Q: What does CHGNet 0.3.0 (machine-learned potential) give for L10 AgPd (space group P4/mmm, No. 123) (1:1 superlattice)?
A: The atomic volume is 16.6 Å3/atom.

Q: What does DFT-PBEsol give for RhGe2 (space group Pnnm, No. 58) (remark: without LO-TO splitting)?
A: The highest Γ-point phonon frequency is 256 cm^-1.

Task: estimate the MACE-MPA-0 (machine-learned potential) result for BaAlInO4 (space group P63, No. 173).
Answer: highest phonon frequency at q = 0 for the cell used in the calculation 881.9 cm^-1

Task: estimate the DFT (LDA) result for ordered GeS0.5Te1.5 (space group Cm, No. 8) (lattice fixed to that of Si2STe3).
Answer: computed bandgap energy 0.00 eV

Task: estimate the rVV10 result for MnPdO4 (space group P-1).
Answer: atomic volume 11.2 Å3/atom

Q: What does DFT-PBEsol give for KMg4As3 (space group P4/mmm)?
A: The theoretical density is 2.987 g/cm^3, the ⟨dNN⟩ is 2.775 Å, the unit-cell edge length a is 4.424 Å, the cell length c is 10.26 Å and the average first-shell bond length around the As site is 2.697 Å.

Q: What does PET-OMat-S (machine-learned potential) give for W3Fe (space group R-3m)?
A: The atomic volume is 14.8 Å3/atom.

Q: What does DFT-HSE06 give for CaAu2Al (space group P63/mmc)?
A: The lowest optical phonon frequency at Γ (imaginary shown as negative) is 49.30 cm^-1.

Q: What does WC give for MnAu4 (space group I4/m, No. 87)?
A: The DOS near EF (about ±0.2 eV) is 0.324 states/eV per atom, the spin polarization near the Fermi level is -7.00 % and the highest spin moment of any atom is 4.048 μB.
When it is measured, the ordered moment is 4.15 μB (for Mn).

Q: What does DFT-r2SCAN give for LaCdSi (space group I41md) (on the lattice of LaAgSi)?
A: The lowest optical phonon frequency at Γ (imaginary shown as negative) is 69.05 cm^-1.

Q: What does DFT-PBEsol give for V2Pt (space group Fmmm, No. 69)?
A: The bulk modulus K is 243 GPa.

Q: What does DFT-r2SCAN give for CdZn3S3Te (space group P3m1, No. 156)?
A: The atomic volume is 23.2 Å3/atom.

Task: estimate the evGW@r²SCAN result for ScAlO3 (space group Pm-3m).
Answer: computed minimum direct band gap 5.076 eV

Q: What does optB88-vdW give for Mo2PtPd3 (space group Pmm2, No. 25)?
A: The enthalpy of formation is -0.19 eV atom⁻¹.

Task: estimate the SevenNet-0 (machine-learned potential) result for Zr2CrN (space group R-3m, No. 166).
Answer: G_Hill 33.76 GPa, modulus of elasticity (Hill average) 91.32 GPa, C11 191.4 GPa, C12 80.56 GPa, C13 67.43 GPa and C33 134.1 GPa

Task: estimate the PET-OMat-S (machine-learned potential) result for CdZn2Te3 (space group P3m1) (at 1.5 GPa).
Answer: lowest optical phonon frequency at Γ (imaginary shown as negative) 28.91 cm^-1

Q: What does DFT-PBEsol give for V2CuAl (space group P4/mmm, No. 123)?
A: The DOS near EF (about ±0.2 eV) is 0.897 states/eV per atom, the average vF is 3.063 10⁵ m/s, the ħω_p (directional average) is 4.791 eV, the ab-plane unscreened plasma frequency is 5.546 eV, the Drude ħω_p (c-axis component) is 2.714 eV and the (ρλ)_avg over directions is 8.297 10⁻¹⁶ Ω m².

Task: estimate the DFT-PBEsol result for ZrIrCuZn (space group I-4m2, No. 119).
Answer: computed bandgap energy 0.00 eV

Q: What does optB88-vdW give for Pb6S5Se (space group C2/m) (remark: doubtful)?
A: The me* is 0.15 m_e.

Q: What does DFT-HSE06 give for SnHf2SiO8 (space group Cmmm, No. 65)?
A: The computed minimum direct band gap is 3.630 eV.

Task: estimate the DFT-r2SCAN result for In4P3N (space group Cm).
Answer: enthalpy of formation -0.18 eV atom⁻¹

Q: What does DFT-HSE06 give for Hf2RuRh (space group Fm-3m)?
A: The computed bandgap energy is 0.00 eV.

Q: What does DFT-PBEsol give for Mg3Zn2O5 (space group R-3m)?
A: The ε(0) is 14.9.

Q: What does DFT (LDA) give for Na2GaI3 (space group Immm, No. 71)?
A: The atomic volume is 31.7 Å3/atom.